Calculated properties

Compound  Symmetry  Case  Method  Result
Y2Ir2Ge (yttrium iridium germanide)  C2/c  193Ir Mössbauer resonance  r2SCAN  iridium quadrupole splitting Δ -5.34 mm/s; Vzz(Ir) -30.8 ×10²¹ V/m²; Ir quadrupolar asymmetry parameter ηQ 0.89
BaAu2Br8 (barium gold bromide)  I422  197Au Mössbauer resonance  r²SCAN+rVV10  gold quadrupole splitting Δ -0.12 mm/s; Vzz(Au) -0.98 ×10²¹ V/m²; Au quadrupolar asymmetry parameter ηQ 0.82
Ca2IrPd3Ga4 intermetallic  P-4m2  193Ir Mössbauer resonance  r2SCAN  iridium quadrupole splitting Δ 2.23 mm/s; Vzz(Ir) 14.4 ×10²¹ V/m²; Ir quadrupolar asymmetry parameter ηQ 0.00
Mg4RuIrSi2  P-6m2  193Ir Mössbauer spectrum  r2SCAN  iridium quadrupole splitting Δ -0.52 mm/s; Vzz(Ir) -3.34 ×10²¹ V/m²; Ir quadrupolar asymmetry parameter ηQ 0.00
Ti6IrSe2 (titanium iridium selenide)  P-62m  193Ir Mössbauer resonance  r2SCAN  iridium quadrupole splitting Δ 5.67 mm/s; Vzz(Ir) 36.8 ×10²¹ V/m²; Ir quadrupolar asymmetry parameter ηQ 0.00
Mg4Ag3Au intermetallic  R-3m  197Au Mössbauer resonance  r2SCAN  gold quadrupole splitting Δ 0.08 mm/s; Vzz(Au) 0.72 ×10²¹ V/m²; Au quadrupolar asymmetry parameter ηQ 0.00
La4RuAu intermetallic  C2/c  197Au Mössbauer resonance  r2SCAN  gold quadrupole splitting Δ 2.18 mm/s; Vzz(Au) 19.5 ×10²¹ V/m²; Au quadrupolar asymmetry parameter ηQ 0.58
NbV2Ir intermetallic  P42/mmc  193Ir Mössbauer resonance  r2SCAN  iridium quadrupole splitting Δ -0.47 mm/s; Vzz(Ir) -3.04 ×10²¹ V/m²; Ir quadrupolar asymmetry parameter ηQ 0.14
La2PtAuZn4 intermetallic  Amm2  197Au Mössbauer resonance  r2SCAN  gold quadrupole splitting Δ 3.37 mm/s; Vzz(Au) 31.4 ×10²¹ V/m²; Au quadrupolar asymmetry parameter ηQ 0.25
YIrSi (yttrium iridium silicide)  P21/c  193Ir Mössbauer resonance  r2SCAN  iridium quadrupole splitting Δ 2.12 mm/s; Vzz(Ir) 13.0 ×10²¹ V/m²; Ir quadrupolar asymmetry parameter ηQ 0.58
Ba2Au2Zn3 intermetallic  C2/m  197Au Mössbauer resonance  r2SCAN  gold quadrupole splitting Δ 2.60 mm/s; Vzz(Au) 24.2 ×10²¹ V/m²; Au quadrupolar asymmetry parameter ηQ 0.27
Sc3Rh2IrSn3 intermetallic  P-62m  193Ir Mössbauer resonance  r2SCAN  iridium quadrupole splitting Δ 3.84 mm/s; Vzz(Ir) 24.9 ×10²¹ V/m²; Ir quadrupolar asymmetry parameter ηQ 0.00